Computed values

the Cu$_2$MgSiS$_4$(010)/CdZnTe$_2$(100) [zincblende (110)] interface was studied in r²SCAN+rVV10 with HSE06 band edges, where its valence offset (film less substrate) equals -0.68 eV and its conduction offset (film less substrate) equals 0.90 eV.

Within r²SCAN+rVV10, HfN(100) deposited on CaMg$_2$N$_2$(0001) is found to have a shortest distance across of 2.14 Å and an interface dipole of 1.51 eV.

Within r²SCAN+rVV10, the AlInAs$_2$(100) [zincblende (110)]/ZnSnP$_2$(110) interface (remark: not checked against measurements) is found to have a valence offset (film less substrate) of 0.16 eV and a conduction offset (film less substrate) of 0.00 eV.

Within r²SCAN with HSE06 band edges, MoN in contact with AlN(10$\bar{1}$0) (remark: this method failed its lab check) is found to have an electron barrier of 3.21 eV and a hole barrier of 2.39 eV.